First-principles data

r²SCAN+U+rVV10 run on Cu13O7 (C2/m) finished: volume per atom = 12.6 Å^3/atom